Calculated properties

Calculations on NiCu₂Al (space group #139) with PBEsol (remark: without LO-TO splitting) yield a highest optical phonon frequency at Γ of 312 cm^-1.
With MACE-MPA-0+D3(BJ) (machine-learned potential), we obtain for Li₂ScBS₄ (space group #82) (remark: without LO-TO splitting) a highest optical phonon frequency at Γ of 586 cm^-1.
With r²SCAN, we obtain for PdRuF6 (space group R-3) (-1% biaxial strain in the (0001) plane) (remark: without LO-TO splitting) a highest optical phonon frequency at Γ of 580 cm^-1.
Calculations on InAl5AsSb5 (space group P3m1) (-1.5% biaxial strain in the (11-20) plane) with PBEsol (remark: without LO-TO splitting) yield a highest optical phonon frequency at Γ of 363 cm^-1.
Calculations on Li₂ZnAsS₄ (space group #121) with PET-OMAD-S (machine-learned potential) (remark: without LO-TO splitting) yield a highest optical phonon frequency at Γ of 383 cm^-1.
With PBEsol, we obtain for YZrPd₂Sb₂ (space group #164) (remark: without LO-TO splitting) a highest optical phonon frequency at Γ of 191 cm^-1.
With r²SCAN, we obtain for In3GaP3Sb (space group Pmm2) (remark: without LO-TO splitting) a highest optical phonon frequency at Γ of 334 cm^-1.
Calculations on CrAs₂ (space group #194) with HSE06 (remark: without LO-TO splitting) yield a highest optical phonon frequency at Γ of 432 cm^-1.
Calculations on InAl₃P₃As (space group #25) (+0.75% biaxial strain in the (001) plane) with r²SCAN (remark: without LO-TO splitting) yield a highest optical phonon frequency at Γ of 443 cm^-1.
Calculations on Rb₄HCl₂Br (space group #10) with r²SCAN (remark: without LO-TO splitting) yield a highest optical phonon frequency at Γ of 446 cm^-1.
Calculations on Sn3Ge7 (space group R3m) with PBEsol (remark: without LO-TO splitting) yield a highest optical phonon frequency at Γ of 260 cm^-1.
With MACE-MPA-0 (machine-learned potential), we obtain for Ir₂RhAl₃ (space group #65) (remark: without LO-TO splitting) a highest optical phonon frequency at Γ of 332 cm^-1.
Calculations on ZnCd₃SSe₂Te (space group #8) with Stillinger-Weber (force field) (remark: without LO-TO splitting) yield a highest optical phonon frequency at Γ of 407 cm^-1.
Calculations on RbIrS₂ (space group #160) with r²SCAN (remark: without LO-TO splitting) yield a highest optical phonon frequency at Γ of 347 cm^-1.
With PBEsol, we obtain for In4GaP4As (space group I-4m2) (at 1 GPa) (remark: without LO-TO splitting) a highest optical phonon frequency at Γ of 339 cm^-1.
With HSE06, we obtain for Mg2AuGaSe4 (space group I-42m) (at 6 GPa) (remark: without LO-TO splitting) a highest optical phonon frequency at Γ of 330 cm^-1.
Calculations on inverse Heusler Mn₂RuSn (-0.5% biaxial strain in the (111) plane) with PBEsol (remark: doubtful; without LO-TO splitting) yield a highest optical phonon frequency at Γ of 249 cm^-1.
Calculations on Ti₂Rh₂Co₃Ni (space group #69) (+1.2% uniaxial strain along [001]) with PET-MAD-S 1.6 (machine-learned potential) (remark: without LO-TO splitting) yield a highest optical phonon frequency at Γ of 292 cm^-1.
Calculations on Cs₂NbOF₅ (space group #107) with r2SCAN+D3(BJ)-ATM (remark: without LO-TO splitting) yield a highest optical phonon frequency at Γ of 892 cm^-1.
With PET-OMAD-S+D3(BJ) (machine-learned potential), we obtain for GaAl₅N₆ (space group #157) (remark: without LO-TO splitting) a highest optical phonon frequency at Γ of 733 cm^-1.
Calculations on Sc₄AuIn₃ (space group #123) with PBEsol (remark: without LO-TO splitting) yield a highest optical phonon frequency at Γ of 246 cm^-1.
With HSE06, we obtain for Ru₂Ir₃Ag (space group #123) (remark: without LO-TO splitting) a highest optical phonon frequency at Γ of 270 cm^-1.
With SevenNet-0+D3(BJ) (machine-learned potential), we obtain for SiSSe (space group #12) (remark: without LO-TO splitting) a highest optical phonon frequency at Γ of 554 cm^-1.
With MACE-MPA-0 (machine-learned potential), we obtain for V₂MoCu (space group #123) (remark: without LO-TO splitting) a highest optical phonon frequency at Γ of 240 cm^-1.